compound, symmetry, case, functional, remark, result
Ta on Mo's site beside a vacancy of S in free-standing monolayer 2H-MoS2, -, -, HSE06, not checked against measurements, binding energy Eb for neutral pair from neutral constituents (energy cost of separating the pair) 0.23 eV
diamond cubic silicon, Fd-3m, "Zn–F defect pair (Zn_Si–F_i), charge 0, spin 1/2, about Cs symmetry, nucleus: F with 1 Si at 1.65 Å and 1 Zn at 2.07 Å, part of the defect, 2.89 Å from the atom with the most spin", HSE06, in a test radical the isotropic part was over 25% off the all-electron value, isotropic ¹⁹F hyperfine coupling constant 60.6 MHz; ¹⁹F axial hyperfine parameter (A∥ − a_iso)/2 13.7 MHz
monoclinic hafnia, P21/c, "vacancy–H defect pair (v_Hf–H_i), charge -3, C1 symmetry, local vibrational mode: the 2nd highest of 2, a bend or wag of H across its bond to O", r2SCAN, -, KE(defect H)/KE(mode) 0.91; fractional contribution to the kinetic energy of the mode from one oxygen atom located 0.99 Å from the defect hydrogen 0.06
AsH3 adsorbate on a clean TiO2(101) substrate (anatase phase), -, "coverage 0.86 × 10¹⁴ cm⁻², molecular state", r2SCAN+rVV10, -, surface deformation energy 0.08 eV; energy cost of distorting the adsorbate from its free geometry to its adsorbed geometry 0.04 eV; interaction energy between the deformed adsorbate and the deformed surface -0.69 eV; nonlocal dispersion contribution to the adsorption energy -0.18 eV; change in zero-point energy upon adsorption 0.05 eV; ω_max of the adsorbate (harmonic) 2277 1/cm